Crystal & Case & Method & Remark & Result \\
\hline
the reaction Cu(Me-amd)* → Cu* + Me-amd* on Al-terminated θ-CuAl2(001) precovered with 2.7 CH3CH(CH2)CH3 per nm² & 1.46 nm² cell, Me-amd: N,N'-dimethylacetamidinate & harmonic transition-state theory on optB88-vdW//rev-vdW-DF2 & the same calculation in rev-vdW-DF2 missed its lab check on clean surfaces' barriers; the saddle has no imaginary mode on a rigid slab; the surface itself rearranges; the search may have missed a lower arrangement of the layer; may be too fast, as any rise to the separated fragments isn't counted & log10 of the reaction probability per collision from the gas (300 °C, if the layer doesn't block it) 0.0 \\
gas-phase WF$_{6}$ + GeH$_{2}$ → W(GeH$_{2}$F)F$_{5}$ insertion intermediate & singlet state, old and new bonds both present & ωB97X-D3(BJ) & - & entropy at 298 K and 1 bar relative to the separated reactants -137.5 J/(mol K); total Hirshfeld charge on the first reactant's atoms -0.30 e \\